First-principles data

PBEsol predicts that wurtzite Al0.75Sc0.25N doped with 8.33% Ga on the cation sites (biaxially strained (+3%) (0001) film, single Al32Sc12Ga4N48 SQS, coherent polarization reversal through the layered hexagonal phase) (remark: the same calculation in r2SCAN+rVV10 missed its lab check; real films switch at far lower fields) has an intrinsic coercive field from the path's steepest slope (forward) of 12.1 MV/cm and an intrinsic coercive field from the path's steepest slope (backward) of 11.5 MV/cm.

r²SCAN+rVV10 gives MoF6 adsorbate on a bare β-Ga2O3(010) slab (coverage 0.73 per nm², reacted: split into MoF4 (on Ga and O) and 2 × F (on Ga), 2 Mo-F bonds opened) (remark: not checked against measurements; the surface is metastable, as it has a lower form; other products may be lower) a reactive adsorption energy from the gas (negative if exothermic) of -5.08 eV.